Computed values

DFT (PBEsol) run on (001)-oriented orthorhombic IrCo surface in Pnma, 10.3 Å thick finished: net moment = 0.83 μB/atom
HSE06 hybrid DFT run on (110)-oriented orthorhombic TiWB2 surface in Amm2, 4.4 Å thick finished: theoretical band gap = 0.00 eV
HSE06 hybrid DFT run on Na2Li2MgZnTe4 in Cm finished: bulk modulus = 25 GPa
AM05 run on orthorhombic Cd4SSe3 in Pmm2, As atom occupying a S lattice site, 1 out of 4 finished: theoretical widest gap near the Fermi level = 0.418 eV, theoretical gap between filled and empty levels = 0.000 eV
r²SCAN+rVV10 run on LaFeCN in P4/nmm, Ga substituting for Fe, 1 in 8 finished: density of states within about 0.4 eV of the Fermi level = 0.286 states/eV per atom, spin polarisation near the Fermi level = 23.85 %, net spin moment of the cell = 13.6 μB, largest spin moment on one atom = 2.340 μB
r2SCAN meta-GGA run on orthorhombic LiRuO3 in Pnma finished: volume = 9.4 Å³/atom
PET-OMAD-S+D3(BJ) (machine-learned potential) run on monoclinic Hf4ZrSe10 in C2/m finished: lowest optical phonon at the zone centre (negative if imaginary) = 57.26 cm⁻¹
mBEEF run on tetragonal Hf2TaIr in P4/mmm, neutral vacant Ir site, 32-atom simulation cell finished: density of states within about 0.4 eV of the Fermi level = 0.878 states/eV per atom
r²SCAN+D3(BJ) run on trigonal Pt2S2SeTe in P3m1, neutral interstitial H atom, 36-atom simulation cell finished: largest shift of a host atom = 0.478 Å
WC run on (010)-oriented orthorhombic TaMn2Co3 surface in Cmmm, 18.5 Å thick finished: density of states within about 0.2 eV of the Fermi level = 0.617 states/eV per atom, spin polarisation near the Fermi level = 23.49 %, largest spin moment on one atom = 3.395 μB
PBEsol+DMFT run on cubic Ti3ZrO in Pm-3m finished: largest lasting moment of a d shell in the paramagnet = 0.148 μB, largest instantaneous moment of a d shell = 1.620 μB, mass enhancement of the quasiparticles = 1.192
DFT-LDA run on (11-20)-oriented rhombohedral Na4AgI5 surface in R-3m, 4.5 Å thick finished: ionization energy = 5.39 eV
r²SCAN+rVV10 run on hexagonal ZnPbTi4N2 in P-6m2, O atom occupying a N lattice site, 12.5% O-doped finished: density of states within about 0.4 eV of the Fermi level = 0.562 states/eV per atom
DFT (PBEsol) run on cubic MnAl12 in Im-3, Ti atom occupying an Al lattice site, 1 out of 24 finished: density of states within about 0.4 eV of the Fermi level = 0.409 states/eV per atom
HSE06 hybrid DFT run on Cu7Al in Fm-3m, Ga substituting for Al, 1 in 4 finished: substitution energy = 0.19 eV
PBEsol+DMFT run on trigonal Ba3CaRh2O9 in P-3m1 finished: largest lasting moment of a d shell in the paramagnet = 0.982 μB, largest instantaneous moment of a d shell = 1.712 μB
DFT (PBEsol) run on Ba5SnGe2 in Fmmm, Ca substituting for Ba (14-fold site), 1 in 20 finished: density of states within about 0.4 eV of the Fermi level = 0.577 states/eV per atom
r2SCAN meta-GGA run on cubic CrIr3 in Pm-3m, vanadium atom occupying a Cr lattice site, 1 out of 8 finished: density of states within about 0.4 eV of the Fermi level = 0.711 states/eV per atom, spin polarisation near the Fermi level = 34.59 %, net spin moment of the cell = 10.2 μB, largest spin moment on one atom = 2.432 μB
r2SCAN meta-GGA run on (010)-oriented orthorhombic Ag3GaAl2 surface in Pmmn, 4.4 Å thick finished: mean distance to the nearest neighbour = 2.656 Å, distance between the film's outermost nuclei = 2.834 Å, shortest distance between two atoms = 2.644 Å
r2SCAN meta-GGA run on rhombohedral GaAl4P2As3 in R3m finished: energy of formation = -0.63 eV/atom
HSE06 hybrid DFT run on MgCdZn4S6 in P3m1 finished: lattice constant a = 3.913 Å, lattice constant c = 19.27 Å
DFT (PBEsol) run on (100)-oriented monoclinic Cu2InAlS2Se2 surface in C2, 5.5 Å thick finished: surface energy = 0.77 J/m2
r2SCAN meta-GGA run on rhombohedral Ti3Fe8Al in R3m, neutral vacant Ti site (next to 1 Al, 12 Fe and 3 Ti), 36-atom simulation cell (remark: doubtful) finished: spin polarisation near the Fermi level = -0.53 %, net spin moment of the cell = 39.24 μB, largest spin moment on one atom = 2.209 μB
HSE06 hybrid DFT run on tetragonal La2ScRh4P3 in P-4m2, As atom occupying a P lattice site (8-fold site), 1 out of 12 (remark: doubtful: it includes the strain energy of another functional's geometry) finished: substitution energy = 0.02 eV
SevenNet-l3i5 (machine-learned potential) run on triclinic TlHgInBrCl5 in P1 finished: transverse speed of sound in a polycrystal = 1.018 km/s, elastic Debye temperature = 105.5 K
DFT (PBEsol) run on Ag3MnF7, (010) slab, ≈11-Å-thick layer with the outermost Ag substituted by Na, indices in the ordered crystal's lattice basis finished: electron affinity = 4.34 eV
r2SCAN meta-GGA run on (100)-oriented tetragonal YSc2N3 surface in P4/nmm, 8.2 Å thick finished: ionization energy = 2.83 eV
r²SCAN+rVV10 run on tetragonal Mn4Co5Ni in P4/mmm, neutral Ni antisite on the Mn site (14-fold site), 40-atom simulation cell finished: density of states within about 0.4 eV of the Fermi level = 0.841 states/eV per atom, spin polarisation near the Fermi level = 0.32 %, net spin moment of the cell = 80.7 μB, largest spin moment on one atom = 3.316 μB
vdW-DF-cx run on rhombohedral CaMgP2Se6 in R3, isolated sheet, 3-layer stack finished: electron affinity = 3.83 eV
HSE06 hybrid DFT run on (010)-oriented monoclinic Na2CrF4 surface in P21/c, 14.0 Å thick finished: theoretical band gap = 3.24 eV
r2SCAN meta-GGA run on tetragonal MgC2 in P42/mnm, Te atom occupying a Mg lattice site, 12.5% Te-doped finished: theoretical widest gap near the Fermi level = 0.814 eV, theoretical gap between filled and empty levels = 0.814 eV
r²SCAN+SOC run on Au2AgZn in R-3m, (11-20) surface, 13.1 Å film finished: theoretical band gap = 0.00 eV